First-principles data

At the vdW-DF2 level, a neutral Se vacancy (site 1 of 3) in NbWSSe3 (space group P3m1) (24-atom cell, from the pure elements) (remark: doubtful: it includes the strain energy of another functional's geometry) shows a formation enthalpy of 1.46 eV.
According to PET-OMat-S (machine-learned potential), a neutral missing Ge atom (VGe) in ordered RuGe0.25Si0.75 (space group R3) (32-atom host supercell, chemical potentials taken from the elemental phases) has a formation enthalpy of 2.23 eV.
According to r²SCAN, a neutral Be-on-Ir antisite (BeIr) in LiBeIrCu (space group F-43m) (32-atom host supercell, chemical potentials taken from the elemental phases) has a formation enthalpy of 1.24 eV.
At the PET-OMat-S (machine-learned potential) level, a neutral missing Se atom (VSe) (next to 4 Cd) in ordered Cd0.5Zn0.5S0.5Se0.5 (space group P3m1) (32-atom host supercell, chemical potentials taken from the elemental phases) shows a formation enthalpy of 2.05 eV.
At the GGA-PBEsol level, a neutral missing Ti atom (VTi) in TiNbB4 (space group P6/mmm) (24-atom host supercell, chemical potentials taken from the elemental phases) shows a formation enthalpy of 4.38 eV.
At the PET-OMAD-S (machine-learned potential) level, a neutral missing Cu atom (VCu) (site 3 of 5) in Cu7Zn (space group P2/m) (32-atom supercell, Zn-rich conditions) shows a formation enthalpy of 1.21 eV.
At the PBE+D3(BJ) level, a neutral missing W atom (VW) (site 3 of 3) in ordered W0.75Mo0.25S2 (space group Pmm2) (24-atom host supercell, chemical potentials taken from the elemental phases) shows a formation enthalpy of 6.68 eV.
At the GGA-PBE level, a neutral native Mo interstitial (Mo_i) in Mo3Fe3N (space group Fd-3m) (28-atom host supercell, chemical potentials taken from the elemental phases) (remark: not the ground state) shows a formation enthalpy of 5.17 eV.
At the r²SCAN level, a neutral missing Zn atom (VZn) (site 2 of 4) in 8H-zinc sulphide (space group P63mc) (48-atom supercell, S-rich conditions) shows a formation enthalpy of 2.67 eV.
At the MACE-MPA-0 (machine-learned potential) level, a neutral missing Ti atom (VTi) in dititanium carbide (space group Fd-3m) (24-atom supercell, C-rich conditions) shows a formation enthalpy of 3.19 eV.
At the GGA-PBE level, a neutral missing Sr atom (VSr) in distrontium cuprate (space group Immm) (30-atom host supercell, chemical potentials taken from the elemental phases) shows a formation enthalpy of 5.68 eV.
According to PBE+D3(BJ), a neutral Sb-on-Se antisite (SbSe) (next to 3 Sb) in BiSb3Se3Te3 (space group Cm) (30-atom host supercell, chemical potentials taken from the elemental phases) has a formation enthalpy of 0.93 eV.
According to PBE+D3(BJ), a neutral missing Se atom (VSe) (site 1 of 4) in TiPtSe4 (space group P-3m1) (36-atom host supercell, chemical potentials taken from the elemental phases) has a formation enthalpy of 2.34 eV.
According to GGA-PBEsol, a neutral Ga vacancy in GaSb (space group P3m1) (36-atom cell, Sb-rich) (remark: doubtful) has a formation enthalpy of 1.60 eV.
According to PET-OMat-S (machine-learned potential), a neutral Ga-on-Se antisite (GaSe) in a sheet of gallium(II) selenide (36-atom supercell, Ga-rich conditions) has a formation enthalpy of 1.64 eV.
At the GGA-PBEsol level, a neutral O interstitial in CuO (space group P42/mmc) (32-atom cell, O-rich) (remark: doubtful) shows a formation enthalpy of 1.66 eV.
At the MS2 level, a neutral Ti-on-Pt antisite in half-Heusler TiPtSn (space group F-43m) (24-atom cell, from the pure elements) (remark: doubtful: it includes the strain energy of another functional's geometry) shows a formation enthalpy of 4.36 eV.
According to GGA-PBEsol, a neutral In-on-Zn antisite (InZn) in defect chalcopyrite zinc indium selenide (35-atom host supercell, chemical potentials taken from the elemental phases) (remark: doubtful: the cell, or its vacuum, may be too small for this result) has a formation enthalpy of 1.10 eV.
According to SCAN, a neutral missing Li atom (VLi) in B2 LiHg (32-atom supercell, Li-rich conditions) (remark: doubtful: it includes the strain energy of another functional's geometry) has a formation enthalpy of 1.17 eV.
According to LDA, a neutral P-on-Ge antisite (PGe) in chalcopyrite ZGP (32-atom host supercell, chemical potentials taken from the elemental phases) (remark: doubtful: it includes the strain energy of another functional's geometry) has a formation enthalpy of 1.28 eV.
At the BLYP level, a neutral missing Se atom (VSe) (site 1 of 3) in ordered MoS0.5Se1.5 (space group P-6m2) (36-atom host supercell, chemical potentials taken from the elemental phases) (remark: doubtful: it includes the strain energy of another functional's geometry) shows a formation enthalpy of 1.79 eV.
At the r2SCAN+D3(BJ)-ATM level, a neutral O vacancy in ThOS (space group P4/nmm) (24-atom cell, from the pure elements) shows a formation enthalpy of 6.41 eV.
According to PET-OMat-S (machine-learned potential), a neutral missing vanadium atom (Va_V) in VMoB4 (space group Pmmm) (24-atom host supercell, chemical potentials taken from the elemental phases) has a formation enthalpy of 1.77 eV.
According to r²SCAN, a neutral Mn vacancy in MnP (space group Pnma) (32-atom cell, P-rich) (remark: doubtful: it includes the strain energy of another functional's geometry) has a formation enthalpy of 0.71 eV.
At the r²SCAN level, a neutral missing N atom (VN) (site 7 of 8) in ordered Ge2.5Si0.5N4 (space group Pm) (28-atom host supercell, chemical potentials taken from the elemental phases) (remark: doubtful: it includes the strain energy of another functional's geometry) shows a formation enthalpy of 2.97 eV.
At the GGA-PBEsol level, a neutral missing Bi atom (VBi) in Li5Bi (space group R32) (24-atom supercell, Bi-rich conditions) (remark: doubtful: it includes the strain energy of another functional's geometry) shows a formation enthalpy of 2.55 eV.
At the MACE-MPA-0 (machine-learned potential) level, a neutral native Te interstitial (Te_i) in Ge2Sc2Te5 (space group P-3m1) (36-atom host supercell, chemical potentials taken from the elemental phases) (remark: doubtful: it includes the strain energy of another functional's geometry) shows a formation enthalpy of 0.88 eV.
According to GGA-PBE, neutral Li at an interstitial site (Li_i) in germanium(IV) nitride (space group I-43d) (28-atom host supercell, chemical potentials taken from the elemental phases) (remark: doubtful: it includes the strain energy of another functional's geometry) has a formation enthalpy of 2.63 eV.
According to MACE-MPA-0 (machine-learned potential), a neutral Co vacancy in Ti3Co3Ge2Si (space group P3) (27-atom cell, from the pure elements) has a formation enthalpy of 1.61 eV.
According to GGA-PBEsol, a neutral Al-on-Ga antisite (AlGa) (site 1 of 6) in Ga6AlAs6Sb (space group P1) (28-atom host supercell, chemical potentials taken from the elemental phases) (remark: doubtful) has a formation enthalpy of -0.17 eV.
At the SevenNet-l3i5 (machine-learned potential) level, a neutral In-on-Ga antisite (site 2 of 2) in InGa2Al3N6 (space group P3m1) (36-atom cell, from the pure elements) shows a formation enthalpy of 1.55 eV.
At the GGA-PBEsol level, a neutral Si-on-N antisite (SiN) (site 2 of 4) in ordered Mg0.5Zn0.5SiN2 (space group P21) (32-atom host supercell, chemical potentials taken from the elemental phases) (remark: doubtful: it includes the strain energy of another functional's geometry) shows a formation enthalpy of 6.01 eV.